First-principles data

With PBEsol+DMFT, we obtain for the (110) surface of MgFeIr2 (space group Fm-3m) (8.5 Å film) a largest screened d-shell local moment in the paramagnetic phase of 2.631 μB and a largest instantaneous d-shell magnetic moment of 2.849 μB. With DFT-PBEsol, we obtain for Sn5CdTe5Se (space group Cm) an E_f of -0.29 eV/atom. With DFT-r2SCAN, we obtain for neutral Rh(Pt) in Sc2Rh4Pt2B (space group I4/mmm) (36-atom simulation cell) a density of electronic states g(E) within roughly 0.4 eV on either side of the Fermi level of 0.635 states/eV per atom. With DFT-PBEsol, we obtain for Ta5VMo4 (space group P4/mmm) a volume per atom of 16.1 Å³/atom. With DFT-PBEsol, we obtain for NbVCu4 (space group C2/m) (remark: doubtful: it relaxed to a cell whose proportions differ from the given one's by over 8%) a volume per atom of 12.7 Å³/atom. With MACE-MPA-0 (machine-learned potential), we obtain for Ba(Cs) in Cs2NaFeBr6 (space group I4/mmm) (1 out of 6) (remark: not the ground state) a substitution energy E_sub of -2.20 eV. Calculations on neutral Va(Se) in CsLiHgSe2 (space group C2/m) (30-atom simulation cell) with r2SCAN+D3(BJ)-ATM yield a calculated largest eigenvalue gap in the neighborhood of the Fermi level of 2.050 eV and a calculated HOMO-LUMO gap of 2.050 eV. With N12, we obtain for Sc6Zn5Si (space group Cmmm) a calculated band gap of 0.00 eV.